{"formula": "ordered Mg0.4Zn0.6S", "sg": "Imm2, #44", "case": "under uniaxial strain of -0.5% in the [010] direction", "xc": "HSE06 hybrid DFT", "calculated band gap [eV]": 3.69}
{"formula": "TaWMo2C4", "sg": "P3m1", "case": "at 3 GPa", "xc": "GGA-PBEsol", "calculated band gap [eV]": 0.00}
{"formula": "CO2", "sg": "P42/mnm", "xc": "MVS", "calculated band gap [eV]": 7.83}
{"formula": "NbMo3Se6Te2", "sg": "P3m1, #156", "case": "+0.8% (0001) biaxial strain", "xc": "rev-vdW-DF2", "calculated band gap [eV]": 0.00}
{"formula": "Ga4N2PAs", "sg": "Cm", "xc": "HSE06 hybrid DFT", "calculated band gap [eV]": 0.00}
{"formula": "C8H6F3NO", "sg": "P-1", "case": "at 1.5 GPa", "xc": "B3PW91", "calculated band gap [eV]": 4.71}
{"formula": "Ag2TeCl6", "sg": "R-3, #148", "case": "67% unlike-species pairs, R-3 ordering", "xc": "DFT-LDA", "calculated band gap [eV]": 2.36}
{"formula": "Ba2ZnWO6", "sg": "Fm-3m", "xc": "HSE06 hybrid DFT", "calculated band gap [eV]": 4.28}
{"formula": "PdAg2Se", "sg": "Cmcm, #63", "case": "-2.25% (001) biaxial strain", "xc": "DFT-LDA", "calculated band gap [eV]": 0.00}
{"formula": "Al4NPAs2", "sg": "P-4m2, #115", "xc": "DFT-LDA", "calculated band gap [eV]": 0.65}
{"formula": "Zr2Ru3IrSi2Ge", "sg": "Amm2", "xc": "HSEsol", "calculated band gap [eV]": 0.00}
{"formula": "TiZr2C2", "sg": "Immm", "xc": "HSE06 hybrid DFT", "calculated band gap [eV]": 0.00}
{"formula": "Sc2InS", "sg": "R-3m", "case": "-1.5% uniaxial strain along [1-100]", "xc": "r²SCAN+D3(BJ)-ATM", "calculated band gap [eV]": 0.00}
{"formula": "Li2AgF3", "sg": "P-3m1, #164", "case": "under an applied pressure of 1.5 GPa", "xc": "HSE06 hybrid DFT", "calculated band gap [eV]": 3.93}
{"formula": "C10H6N2O2", "sg": "P-1", "xc": "rVV10", "remark": "doubtful: the cell isn't fully relaxed", "calculated band gap [eV]": 1.78}
{"formula": "W3ZrS6Te2", "sg": "Imm2, #44", "case": "under uniaxial strain of +1% in the [001] direction", "xc": "HSE06+D3(BJ)", "calculated band gap [eV]": 0.00}
{"formula": "Mn4PAs3", "sg": "Pm", "case": "+3.6% uniaxial strain along [001], other dimensions held", "xc": "PBEsol+DMFT", "calculated band gap [eV]": 0.00}
{"formula": "C2H10N2O5", "sg": "P2_12_12, #18", "xc": "HSE06+D3(BJ)", "calculated band gap [eV]": 5.09}
{"formula": "TaRhCoZn", "sg": "F-43m", "xc": "HSE06 hybrid DFT", "calculated band gap [eV]": 0.00}
{"formula": "ordered CdS0.8Se0.2", "sg": "I4/m, #87", "case": "under uniaxial strain of +2% in the [001] direction, other dimensions fixed", "xc": "HSE06 hybrid DFT", "calculated band gap [eV]": 0.94}
{"formula": "YPt3B2", "sg": "P6/mmm, #191", "xc": "HSE12s", "calculated band gap [eV]": 0.00}
{"formula": "RhCo3", "sg": "P-6m2, #187", "case": "using the FeCo3 cell parameters", "xc": "HSE06 hybrid DFT", "calculated band gap [eV]": 0.00}
{"formula": "C2H18CdN2O12S2", "sg": "P-1", "case": "at 1 GPa", "xc": "HSE06+D3(BJ)", "calculated band gap [eV]": 6.82}
{"formula": "BaSrRhH5", "sg": "Imm2", "case": "+1.2% uniaxial strain along [100]", "xc": "DD-PBE0", "calculated band gap [eV]": 0.93}